The reaction O-Hf(C5H5)2Cl* + H2O → O-Hf(C5H5)2(OH)* + HCl (co-reactant's ligand exchange; following O-H* + HfCp2Cl2 → O-Hf(C5H5)2Cl* + HCl; the grafted Hf is bonded to one O of the surface) on silanol-terminated SiO2(101) in the α-cristobalite structure, αOH = 4.9 OH/nm² (single silanols only) (slab model with a 1.63 nm² lateral cell) was studied in RPBE//r²SCAN+rVV10 (remark: r2SCAN+rVV10 missed its lab check on barriers; a higher saddle may lie on the way), where its surface reaction barrier from the adsorbed reactant, E_act equals 1.16 eV, its transition-state energy relative to the separated reactants equals 0.85 eV, its barrier for the back reaction out of an intermediate equals 0.57 eV and its overall energy barrier including desorption (largest rise from any state to a later one) equals 1.26 eV.

An In atom (bonded to 4 O and 1 H; to 5 O without the defect; 2.13 Å from the defect) at an O vacancy holding two H (charge +2; as one H on metal and a hydroxyl; the missing O was bonded to 2 In and 2 Zn; nearest metals In at 1.9 Å, In at 2.1 Å, Zn at 2.4 Å, Zn at 3.1 Å and Ga at 3.6 Å) in a-InGaZnO4 at a low density of 5.53 g/cm³ was studied in LAK on r²SCAN geometries (remark: such values missed their lab check, which had only other elements; a learned potential made the glass), where its ¹¹⁵In quadrupolar coupling constant C_Q equals -207 MHz.

Within rev-vdW-DF2, the formation of CHC* and adsorbed atomic carbon from CCHC* on rhodium (111) precovered with O at an areal density of 13.9 at./nm² (slab area 1.01 × 10⁻¹⁴ cm² per cell) (remark: this method missed its lab check on clean surfaces' barriers; the surface itself rearranges; the layer rearranges into a higher form than its reference, and a lower one may exist; an adsorbed state may be short-lived; the saddle has no imaginary mode on a rigid slab; the barrier may be too low, as DFT didn't follow the whole path) is found to have an ETS − EIS, with the adsorbed reactant as initial state of 2.24 eV.

Within HSE06 on r²SCAN geometries, a Ga atom (bonded to 4 O; 3.76 Å from the defect) at an O vacancy (charge 0; the missing O was bonded to 1 Ga and 2 Zn; nearest metals Ga at 1.6 Å, Zn at 1.7 Å, Zn at 2.4 Å, Zn at 2.8 Å and Zn at 2.8 Å) in a-GaZnO (Ga:Zn = 1:5) (remark: such values missed their lab check; a learned potential made the glass) is found to have a C_Q (e²qQ/h) of ⁷¹Ga of -13.8 MHz.

gaseous TaCl (name: tantalum monochloride) was studied in r²SCAN-D4//ωB97X-D3(BJ) (remark: a ground state's spin is unsure), where its E_elec(S = 2) − E_elec(S = 1) equals -0.22 eV.

Within transition-state theory on HSE06-D3(BJ)//r²SCAN+rVV10, the ligand transfer F* + Hacac → acac* + HF, which hands acac to a top La atom (originally bonded to 9 F) on LaF3(0001) (periodic surface cell, 1.33 nm² in area) (remark: r2SCAN+rVV10 missed its lab check on barriers; a higher saddle may lie on the way; a lower path may exist; other bonds change too; the products lie above the transition state) is found to have a log10 of the rate per vacant site in s⁻¹ for barrier crossing from the gas phase, 1 Torr and 250 °C of 3.1, a log10 of the rate per vacant site in s⁻¹ for barrier crossing from the gas phase, 1 Torr and 350 °C of 2.7, a log10 of the rate constant (s⁻¹) from the adsorbed state at 150 °C of 3.0, a log10 of the rate constant (s⁻¹) from the adsorbed state at 250 °C of 5.1 and a log10 of the rate constant (s⁻¹) from the adsorbed state at 350 °C of 6.5.

The reaction SiH2Cl2(g) → SiH2Cl* + Cl* (dissociative adsorption; SiH2Cl goes to the Ge atom and Cl to the Si atom) at the two atoms of one dimer (bare Ge and bare Si) on otherwise H-covered Ge(001) with a (2×1) reconstruction (slab model with a 2.56 nm² lateral cell) was studied in r²SCAN+rVV10, where its ZPE correction to the activation barrier, relative to the adsorbed state equals -0.01 eV, its zero-point energy correction to the transition-state energy relative to the separated reactants equals 0.00 eV, its ZPE correction to the adsorption energy of the unreacted adsorbed state equals 0.01 eV and its zero-point energy correction to the reaction energy from the separated reactants to the product equals 0.02 eV.

Within PBEsol ΔSCF on r²SCAN+rVV10 geometries, a Cl atom (in Cl2MoO2; bonded to Mo; accepting an H bond from O; one of 2 alike) of reacted MoO2Cl2 (inserted into a surface Si-Si bond) on Si(100)-(2×1) with every dimer capped by one OH and one H, the OH groups aligned on one side of the row (adsorbate coverage of 0.85 per nm²) (remark: not checked against measurements; other products may be lower; less sure, as electrons probably drifted into a level that the hole pulls down) is found to have a Cl 2p3/2 binding energy minus that of Cl bonded to Mo in gaseous MoO2Cl2 of -3.69 eV.

An O atom (bonded to 1 In and 2 Ga at 1.85 to 2.15 Å) in In-Ga-Zn oxide (amorphous, 2:2:1 metal atomic ratio) (defect-free, melt-quenched sample 1) was studied in r²SCAN with semicore states (remark: such values missed their lab check; a learned potential made the glass), where its oxygen-17 quadrupolar coupling C_Q equals 4.34 MHz.

A sodium-on-yttrium substitution in YAl3N4 [Cm, No. 8] (alloy with ordered site occupancies) was studied in DD-RSH-CAM (remark: this charge state isn't settled), where its nearest-neighbour Na–N distance, charge state +3 equals 2.13 Å, its Na off-site displacement, q = +3 equals 0.46 Å, its nearest-neighbour Na–N distance, charge state +1 equals 2.09 Å, its Na off-site displacement, q = +1 equals 0.52 Å, its nearest-neighbour Na–N distance, charge state -1 equals 2.15 Å and its Na off-site displacement, q = -1 equals 0.12 Å.

The reaction GeH4(g) → GeH3* + H* (dissociative adsorption; GeH3 goes to the Si atom and H to the As atom) at the two atoms of one dimer (bare Si and bare As) on clean Si(001)-2×1 (2.36 nm² cell) was studied in transition-state theory on r²SCAN+rVV10 (remark: this method missed its lab check on barriers; a lower path may exist), where its log₁₀ of the rate of crossing the barrier from the gas, per free site, in s⁻¹, at p = 1 Torr and T = 400 °C equals -2.3, its log₁₀ of the rate of crossing the barrier from the gas, per free site, in s⁻¹, at p = 1 Torr and T = 600 °C equals -0.9, its log₁₀ of the rate of crossing the barrier from the gas, per free site, in s⁻¹, at p = 1 Torr and T = 800 °C equals 0.0 and its log₁₀ of the rate of crossing the barrier from the gas, per free site, in s⁻¹, at p = 1 Torr and T = 1000 °C equals 0.6.

Within r²SCAN + dilute-defect thermodynamics, a vacancy on the nickel sublattice in Ni3Si [Pm-3m, No. 221] (remark: not checked against measurements) is found to have an effective E_f of the defect in stoichiometric material at low T of 1.48 eV.

Within B2GP-PLYP-D3(BJ)//ωB97X-D3(BJ), gaseous SOF3 (name: trifluorooxosulfur) (remark: not checked against measurements) is found to have a vertical ionization potential of 11.61 eV, an ionization energy (adiabatic) of 8.69 eV, an E(neutral) − E(anion) with both at the neutral equilibrium geometry of 2.68 eV and an anion VDE of 5.43 eV.

Within B2GP-PLYP-D3(BJ)//ωB97X-D3(BJ), the gas-phase dissociative ionization e⁻ + SiCpH2 → SiH2 + Cp⁺ + 2 e⁻ (remark: not checked against measurements) is found to have a thermochemical reaction threshold ΔE(0 K) of 10.31 eV.

Within r²SCAN+rVV10, initially unpassivated copper (111) surface with iodine adsorbed to an areal density of 13.7 atoms/nm² (periodic surface cell, 0.66 nm² in area) (remark: a rebuilt layer, which a real surface needn't reach; from a provisional projection; r2SCAN+rVV10's magnetism here may be an artefact) is found to have a mean ICOHP for I-Cu pairs where the added I binds to 2 Cu of -1.81 eV and an ICOBI_avg (I–Cu) for added I with 2 I–Cu bonds of 0.33.

Bi on Si's site next to a vacancy of Si in 4H-SiC [P63mc] (in the lowest form on its migration path) was studied in r²SCAN (remark: a rival form or path lies close; not checked against measurements), where its relaxation volume for q = -2, EF at the VBM equals 6.3 Å³ and its defect relaxation volume in charge state -2 at EF = E_CBM equals 5.5 Å³.

AlMe2Cl adsorbed on fluorinated monoclinic ZrO2(-111), with 18.0 F per nm² (not dissociated, surface concentration 0.75E14 cm-2) was studied in HSE06-D3//r²SCAN+rVV10 (remark: not checked against measurements; counts from the monomer, though the vapour can be largely dimers; the surface is metastable, as it has a lower form; at best metastable, as a reacted form is lower in r2SCAN+rVV10; a bond of the surface opens), where its E_ads (negative for stable adsorption) equals -1.60 eV.

Within PBE0-D3(BJ), the gas-phase reaction CdF2 → CdF + F is found to have a bond strength as the dissociation enthalpy at T = 298 K of 416.7 kJ/mol and a reaction entropy change at 298 K, 1 bar of 138 J/(mol K).

Within r²SCAN with half a core hole, an O atom (neighbours In at 2.05 Å (which has 6 O), In at 2.07 Å (5 O), In at 2.09 Å (6 O)) in In-Ga-Zn oxide (amorphous, 3:1:1 metal atomic ratio) (undefected host, quenched structure no. 2, broadening width 1 eV, energies corrected to reproduce the experimental peak in ZnO) (remark: not checked against measurements; a learned potential made the glass) is found to have an O K-edge absorption intensity at the top of peak 1 of 4 (as a cross section) of 1.04 Mb, a X-ray absorption cross-section σ at the 2nd of 4 O K-edge peaks of 0.72 Mb, a σ_abs at the 3rd of 4 O K-edge peaks of 0.93 Mb and an O K-edge XAS peak cross-section (peak 4 of 4) of 0.50 Mb.

A germanium-on-silicon substitution in β-Si3N4 (spin state with total moment 1 μB for defect charge -1 and 0 μB for defect charge -2) was studied in HSE (remark: one charge is never the lowest (negative U); it has rearranged away from the named sites), where its (-/2-) level relative to the valence band maximum equals 3.83 eV and its (-/2-) level's depth below the conduction band minimum equals 1.94 eV.

Within rev-vdW-DF2, Al(CH3)2 on Al/Sc-terminated Al3Sc(111) at an initial Al adatom coverage of 16.4 × 10¹⁴ cm⁻² (slab area 1.16 × 10⁻¹⁴ cm² per cell) (remark: this method missed its lab check on clean surfaces; the surface itself rearranges; the layer rearranges into a lower form than its reference; an adsorbed state may be short-lived) is found to have a formation energy, ΔE_form, using solid Al, CH4 gas and H2 gas as references of 0.79 eV and a ΔE_ads relative to the clean surface (positive = weaker adsorption) of 0.50 eV.

Within HSE06 on r²SCAN geometries, an O atom (bonded to 3 In and 1 Zn; 3.36 Å from the defect) at an O vacancy (charge 0; the missing O was bonded to 1 In and 2 Ga; nearest metals In at 1.4 Å, Ga at 2.0 Å, Ga at 2.5 Å, Zn at 3.5 Å and Ga at 3.5 Å) in In-Ga-Zn oxide (amorphous, 2:3:1 metal atomic ratio) (remark: such values missed their lab check; a learned potential made the glass) is found to have an oxygen-17 quadrupolar coupling C_Q of 1.18 MHz.

InAs (F-43m) with Ge on 6.25% of the As sites (1.1×10²¹ cm⁻³) (periodic array of neutral dopants, at the undoped r2SCAN+rVV10 lattice, no spin-orbit coupling) was studied in r²SCAN (remark: not checked against measurements), where its VBM position above EF in the charged, jellium-compensated undoped cell with the same hole count equals 0.280 eV.

Within HSE, Al on Si's site next to a vacancy of N in Si2N2O [Cmc21] (charge -1, spin 1/2, about C1 symmetry, nucleus: Si with 1 O at 1.63 Å and 3 N at 1.70 to 1.73 Å, 2.95 Å from the atom with the most spin) (remark: the isotropic part lacks core polarization) is found to have a ²⁹Si HFC Axx (principal value of smallest magnitude) of -27.7 MHz, an intermediate-magnitude principal value of the ²⁹Si hyperfine tensor of -27.8 MHz and a ²⁹Si A-tensor eigenvalue of greatest magnitude of -34.1 MHz.

the reaction CH2CH* → CH2* + CH* on Si-terminated tetragonal WSi2(112) was studied in r²SCAN+rVV10//rev-vdW-DF2 (remark: not checked against measurements; the surface itself rearranges), where its reaction energy with each species adsorbed separately equals -0.48 eV.

Within r²SCAN+rVV10, wurtzite Al0.75Sc0.25N containing 8.33 at.% gallium relative to total cations ((0001)-oriented film at +2% biaxial strain, single Al32Sc12Ga4N48 special quasirandom structure) is found to have a mass per unit volume of 3.537 g/cm3, an effective polar optical phonon frequency in the plane normal to c of 593 cm-1 and an effective polar phonon frequency for E ∥ c of 477 cm-1.

an O-site vacancy at the (010)-plane 180° domain wall in Pca2₁ orthorhombic Hf0.5Zr0.5O2 (cations ordered in alternating (001) layers, wall conserving the tetragonal pattern and polar-layer registry, q = 0 defect on a 3-coordinate O site, (0.25, 0.75, 0.25) in the paraelectric parent cell, one per 53 Å² of wall, switching path with O inside its cation tetrahedron throughout) was studied in r²SCAN on r²SCAN+rVV10 geometries (remark: not checked against measurements), where its barrier to the wall stepping through the defect in the more favourable direction equals 0.036 eV, its activation energy of the single wall step that crosses the defect, taken in the harder direction equals 0.058 eV, its overall activation energy for the domain wall to cross the defect, easier direction equals 0.230 eV, its ΔE_barrier for the DW to pass the defect, overall, harder direction equals 0.256 eV and its energy barrier for moving the defect-free domain wall over the same wall area equals 0.158 eV.

Within ωB97M-V//ωB97X-D3(BJ), dissociative electron capture by gaseous SbO2(OH) to give SbO(OH) + O⁻ (remark: not checked against measurements) is found to have a thermochemical reaction threshold ΔE(0 K) of 0.59 eV.

the gas-phase reaction Hf(MeCp)2(CH3)2 + cyclo[NHSiH2NHSiH2] → Hf(cyclo[NSiH2NHSiH2])(MeCp)2(CH3) + CH4 (second reactant: a molecular model of a silazane ring of two Si; surface modeled: silicon nitride) was studied in transition-state theory with Eckart tunneling on PBE0-D3(BJ)//ωB97X-D3(BJ) (remark: not checked against measurements; a structure keeps a stray imaginary mode), where its log10(k∞/cm³ molecule⁻¹ s⁻¹) at 100 °C equals -22.1, its log10(k∞/cm³ molecule⁻¹ s⁻¹) at 200 °C equals -21.1, its log10(k∞/cm³ molecule⁻¹ s⁻¹) at 300 °C equals -20.3 and its log10(k∞/cm³ molecule⁻¹ s⁻¹) at 400 °C equals -19.8.

Within ωB97M-V//ωB97X-D3(BJ), cleavage of free MoH(CO)3⁺ into Mo(CO)3 and H with the charge retained on the H fragment (remark: not checked against measurements) is found to have a D(0 K) of 8.21 eV.

oxygen vacancy in TiN(001)/a-HfO2/TiN(001) stack with 5.2 extra O atoms per nm² (N = 8.6×10¹³ cm⁻², a-HfO2 site coordinated to 3 Hf, 6.1 Å from the electrode's outermost plane at interface 1) was studied in HSE (remark: one site in one model), where its defect charge state q at the Fermi level of the electrode equals 2 e, its number of electrons donated to the metal gate by the defect, Bader partitioning equals 0.78 and its nearest Hf-Hf distance spanning the vacancy equals 3.61 Å.

Within a mean-field microkinetic model on RPBE//rev-vdW-DF2 (worse than guessing on published processes), thermal ALD of CuAl2 on Al-terminated θ-CuAl2(001) from [Cu(Me-amd)]2, then Al(CH3)2Cl, then H2 (doses: 10 Pa for 2 s then 100 Pa for 10 s then 100 Pa for 10 s, with 5 s purges, Me-amd: N,N'-dimethylacetamidinate) (remark: this model missed its lab check; growth from the precursor alone may be false; the precursor already loosens a ligand as it lands; the model has no sink for the precursor's carbon, so any that stays limits growth; saturation is unsure, as dense layers rebuild the surface; the cycles deposit an excess of the co-reactant's metal, off the film's composition, with solid AlN favoured; the co-reactant alone keeps depositing its own metal) is found to have a net growth per cycle (GPC) of Al at 400 °C of 120 atoms/nm² and a net growth per cycle (GPC) of Cu at 400 °C of 0.26 atoms/nm².